* Sr3Se2Te in P-3m1: PET-OMat-S+D3(BJ) (machine-learned potential) modulus of rigidity (Hill average) 26.73 GPa, Young's modulus (Voigt–Reuss–Hill average) 66.01 GPa, stiffness matrix element C11 74.20 GPa, stiffness matrix element C12 21.08 GPa, stiffness matrix element C13 28.93 GPa, stiffness matrix element C33 67.29 GPa
* ordered Sc₀.₄In₀.₂Al₀.₂Ga₀.₂N in Cm: PET-MAD-S 1.6 (machine-learned potential) modulus of rigidity (Hill average) 119.3 GPa, Young's modulus (Voigt–Reuss–Hill average) 301.2 GPa, highest Γ-point phonon frequency of the simulation cell 703.8 cm^-1, Sc₂InAl₂N₅–Sc₂InGa₂N₅ mixing energy (C2/m endmembers as reference) 2.028 meV atom⁻¹, Poisson's ratio νH in the Hill approximation 0.262, longitudinal sound velocity vl (polycrystalline) 7.969 km s⁻¹
* BaAgIn₂Ge in Imm2: PET-OMat-S (machine-learned potential) modulus of rigidity (Hill average) 15.81 GPa, Young's modulus (Voigt–Reuss–Hill average) 41.90 GPa, Poisson's ratio νH in the Hill approximation 0.326, longitudinal sound velocity vl (polycrystalline) 3.024 km s⁻¹, shear sound speed (polycrystalline) 1.538 km s⁻¹, ΘD (elastic) 170.6 K
* GaBiS₂ in P2/c: PET-OMat-S (machine-learned potential) modulus of rigidity (Hill average) 21.08 GPa, Young's modulus (Voigt–Reuss–Hill average) 57.07 GPa, Poisson's ratio νH in the Hill approximation 0.354, longitudinal sound velocity vl (polycrystalline) 3.908 km s⁻¹, shear sound speed (polycrystalline) 1.860 km s⁻¹, ΘD (elastic) 217.9 K
* ordered AlP₀.₈As₀.₂ in I4̄: PET-OMat-S (machine-learned potential) modulus of rigidity (Hill average) 45.52 GPa, Young's modulus (Voigt–Reuss–Hill average) 114.7 GPa, stiffness matrix element C11 131.2 GPa, stiffness matrix element C12 48.88 GPa, stiffness matrix element C13 58.80 GPa, stiffness matrix element C33 121.5 GPa
* LaGd2In3 in P4/mmm: PET-OMat-S (machine-learned potential) (remark: doubtful: it relaxed to a cell whose proportions differ from the given one's by over 8%) modulus of rigidity (Hill average) 23.51 GPa, Young's modulus (Voigt–Reuss–Hill average) 60.98 GPa, stiffness matrix element C11 70.74 GPa, stiffness matrix element C12 32.93 GPa, stiffness matrix element C13 45.35 GPa, stiffness matrix element C33 61.75 GPa
* EuLa2O4I in P4/mmm: MACE-MPA-0 (machine-learned potential) modulus of rigidity (Hill average) 25.68 GPa, Young's modulus (Voigt–Reuss–Hill average) 67.47 GPa, stiffness matrix element C11 134.9 GPa, stiffness matrix element C12 48.40 GPa, stiffness matrix element C13 26.23 GPa, stiffness matrix element C33 89.66 GPa
* ordered Ge₀.₂Si₀.₈C in Imm2: r2SCAN modulus of rigidity (Hill average) 194.6 GPa, Young's modulus (Voigt–Reuss–Hill average) 450.6 GPa, Poisson's ratio νH in the Hill approximation 0.158, Vickers hardness (empirical model) 29.39 GPa, longitudinal sound velocity vl (polycrystalline) 11.19 km s⁻¹
* RbBeP in P6₃/mmc: PET-OMAD-S (machine-learned potential) modulus of rigidity (Hill average) 35.19 GPa, Young's modulus (Voigt–Reuss–Hill average) 82.61 GPa, stiffness matrix element C11 120.3 GPa, stiffness matrix element C12 17.37 GPa, stiffness matrix element C13 9.72 GPa, stiffness matrix element C33 76.22 GPa
* Sc₂RuCd₂ in I4/mmm: PET-OMat-S (machine-learned potential) modulus of rigidity (Hill average) 37.72 GPa, Young's modulus (Voigt–Reuss–Hill average) 96.02 GPa, stiffness matrix element C11 146.6 GPa, stiffness matrix element C12 24.88 GPa, stiffness matrix element C13 53.07 GPa, stiffness matrix element C33 86.62 GPa
* ordered MgS₀.₂Te₀.₈ in I4̄: PET-MAD-S 1.6 (machine-learned potential) modulus of rigidity (Hill average) 14.76 GPa, Young's modulus (Voigt–Reuss–Hill average) 39.33 GPa, stiffness matrix element C11 55.23 GPa, stiffness matrix element C12 28.61 GPa, stiffness matrix element C13 33.52 GPa, stiffness matrix element C33 50.38 GPa
* HfZr3O8 in C222: PET-MAD-S 1.6 (machine-learned potential) modulus of rigidity (Hill average) 29.38 GPa, Young's modulus (Voigt–Reuss–Hill average) 83.50 GPa, Poisson's ratio νH in the Hill approximation 0.421, longitudinal sound velocity vl (polycrystalline) 6.197 km s⁻¹, shear sound speed (polycrystalline) 2.288 km s⁻¹, ΘD (elastic) 318.6 K
* ordered Ta₀.₅Nb₁.₅Au in Amm2: PET-OMAD-S (machine-learned potential) modulus of rigidity (Hill average) 48.31 GPa, Young's modulus (Voigt–Reuss–Hill average) 133.0 GPa, Poisson's ratio νH in the Hill approximation 0.377, longitudinal sound velocity vl (polycrystalline) 4.213 km s⁻¹, shear sound speed (polycrystalline) 1.874 km s⁻¹, ΘD (elastic) 244.0 K
* Ag2ZnSiS2Te2 in C2: PET-OMat-S (machine-learned potential) modulus of rigidity (Hill average) 16.16 GPa, Young's modulus (Voigt–Reuss–Hill average) 43.21 GPa, Poisson's ratio νH in the Hill approximation 0.337, longitudinal sound velocity vl (polycrystalline) 3.590 km s⁻¹, shear sound speed (polycrystalline) 1.779 km s⁻¹, ΘD (elastic) 201.8 K
* ZrZn₅ in Cmmm: PET-OMat-S (machine-learned potential) modulus of rigidity (Hill average) 45.67 GPa, Young's modulus (Voigt–Reuss–Hill average) 115.9 GPa, Poisson's ratio νH in the Hill approximation 0.270, longitudinal sound velocity vl (polycrystalline) 4.501 km s⁻¹, shear sound speed (polycrystalline) 2.529 km s⁻¹, ΘD (elastic) 331.1 K
* Ba₃SiSe₄O in R3m: MACE-MPA-0 (machine-learned potential) modulus of rigidity (Hill average) 15.06 GPa, Young's modulus (Voigt–Reuss–Hill average) 39.22 GPa, stiffness matrix element C11 69.59 GPa, stiffness matrix element C12 36.85 GPa, stiffness matrix element C13 19.71 GPa, stiffness matrix element C33 34.19 GPa
* BaSeSO₆ in R3: SevenNet-0+D3(BJ) (machine-learned potential) modulus of rigidity (Hill average) 4.12 GPa, Young's modulus (Voigt–Reuss–Hill average) 10.93 GPa, stiffness matrix element C11 21.26 GPa, stiffness matrix element C12 13.75 GPa, stiffness matrix element C13 2.43 GPa, stiffness matrix element C33 18.23 GPa
* pyrochlore Lu₂Hf₂O₇ in Fd3̄m: MACE-MPA-0 (machine-learned potential) modulus of rigidity (Hill average) 104.7 GPa, Young's modulus (Voigt–Reuss–Hill average) 266.0 GPa, stiffness matrix element C11 359.1 GPa, stiffness matrix element C12 110.5 GPa, stiffness matrix element C44 93.29 GPa, Poisson's ratio νH in the Hill approximation 0.271
* La2ZnCd in Pmm2: PET-MAD-S 1.6 (machine-learned potential) modulus of rigidity (Hill average) 11.92 GPa, Young's modulus (Voigt–Reuss–Hill average) 32.07 GPa, Poisson's ratio νH in the Hill approximation 0.345, longitudinal sound velocity vl (polycrystalline) 2.724 km s⁻¹, shear sound speed (polycrystalline) 1.324 km s⁻¹, ΘD (elastic) 146.2 K
* NaLi2Zr3Rh3Sn3 in Imm2: PBEsol modulus of rigidity (Hill average) 68.31 GPa, Young's modulus (Voigt–Reuss–Hill average) 174.6 GPa, highest Γ-point phonon frequency of the simulation cell 396.5 cm^-1, LiZrRhSn–NaZrRhSn mixing energy (F4̄3m endmembers as reference) 4.996 meV atom⁻¹, Poisson's ratio νH in the Hill approximation 0.278, longitudinal sound velocity vl (polycrystalline) 5.261 km s⁻¹
* ordered Ga₀.₅Al₀.₅Bi in I4̄2d: PET-OMat-S (machine-learned potential) modulus of rigidity (Hill average) 20.86 GPa, Young's modulus (Voigt–Reuss–Hill average) 52.29 GPa, stiffness matrix element C11 54.22 GPa, stiffness matrix element C12 25.84 GPa, stiffness matrix element C13 25.86 GPa, stiffness matrix element C33 54.44 GPa
* Ca2AlSi in Amm2: PET-MAD-S 1.6 (machine-learned potential) modulus of rigidity (Hill average) 35.41 GPa, Young's modulus (Voigt–Reuss–Hill average) 84.34 GPa, Poisson's ratio νH in the Hill approximation 0.191, longitudinal sound velocity vl (polycrystalline) 6.548 km s⁻¹, shear sound speed (polycrystalline) 4.047 km s⁻¹, ΘD (elastic) 448.8 K
* Mg₂LiAlSe₄ in Cm: PBEsol modulus of rigidity (Hill average) 14.81 GPa, Young's modulus (Voigt–Reuss–Hill average) 39.76 GPa, Poisson's ratio νH in the Hill approximation 0.342, longitudinal sound velocity vl (polycrystalline) 4.282 km s⁻¹, shear sound speed (polycrystalline) 2.096 km s⁻¹
* ordered Cd₀.₆Hg₀.₄S₀.₈Te₀.₂ in Imm2: Stillinger-Weber (force field) modulus of rigidity (Hill average) 28.27 GPa, Young's modulus (Voigt–Reuss–Hill average) 73.08 GPa, Poisson's ratio νH in the Hill approximation 0.292, longitudinal sound velocity vl (polycrystalline) 3.934 km s⁻¹, shear sound speed (polycrystalline) 2.131 km s⁻¹, ΘD (elastic) 237.4 K